crystal	symmetry	system	theory	remark	result
Ru(0001) with a quarter monolayer of atomic oxygen adsorbed at hcp hollows in a (2×2) arrangement	-	Cl atom (bonded to 3 Ru of the surface; one of 2 alike) of reacted SiCl4 (split into Cl2Si (on O and Ru) and 2 × Cl (on Ru)), coverage 0.99 × 10¹⁴ cm⁻²	r²SCAN on r²SCAN+rVV10 geometries	other products may be lower	ground-state Bader charge of Cl -0.41 e; Cl Bader charge (core-hole state, incl. hole charge) 0.01 e; Bader electrons gained by the adsorbate upon core-hole creation (overestimates the charge transfer) 0.64
Cu(111) surface, no adsorbates or surface termination groups	-	reaction MoO2Cl* → MoO2* + Cl* (further dissociation; following MoO2Cl2 → MoO2Cl* + Cl*; the grafted Mo is bonded to three Cu of the surface), 0.88 nm² supercell	transition-state theory on r²SCAN+rVV10	not checked against measurements	log10(k/s⁻¹) at 100 °C -0.8; log10(k/s⁻¹) at 200 °C 2.1; log10(k/s⁻¹) at 300 °C 4.0; log10(k/s⁻¹) at 400 °C 5.4
Mo(110) (clean surface)	-	ordered monolayer of the carboxylic acid C13H26O2 (R-COOH → RCOO* + ½ H2, R = dodecyl), coverage 4.09 molecules nm⁻², 2 per surface cell	optB88-vdW on rev-vdW-DF2 geometries	not checked against measurements; a carboxylate has bent over, and binds through its carbon too	average reaction energy per adsorbate (uncoated surface and gas as reference, negative = favourable) -3.68 eV
hawleyite (cadmium sulfide)	-	Sb$_{\mathrm{Cd}}$, at the chemical-potential limit giving the lowest formation energy, Δμ(Sb) = 0 eV, Δμ(Cd) = -1.11 eV (elemental references)	r²SCAN with HSE06 band edges + a hydrogenic model with r²SCAN's band mass	not checked against measurements	formation energy in the 0 charge state with the Fermi level at the valence band maximum 1.76 eV
gas-phase dissociation GaMe3(CO) → GaMe2(CO) + CH3	-	-	CCSD(T)//ωB97X-D3(BJ)	not checked against measurements	BDE(0 K) 3.10 eV
CH$_{3}$CH$_{2}$CH adsorbed on the Pt (111) facet	-	-	r²SCAN+rVV10//rev-vdW-DF2	the same calculation in rev-vdW-DF2 missed its lab check	formation energy relative to CH$_{4}$(g) and H$_{2}$(g) 1.71 eV
graphene-adsorbed BF$_{3}$ (free-standing sheet, no substrate)	-	coverage 0.77 × 10¹⁴ cm⁻², molecular state	rev-vdW-DF2//r²SCAN+rVV10	not checked against measurements	energy of adsorption, negative when adsorption is favorable -0.21 eV
HZO	Pc	Mn$_{\mathrm{Hf}}$, spin-polarized, total moment 3 μB at charge state 0 and 4 μB at charge state -1	DFT-r2SCAN	such values missed their lab check	photoluminescence linewidth at 0 K for recombination of a conduction-band electron with the defect in charge state 0 0.61 eV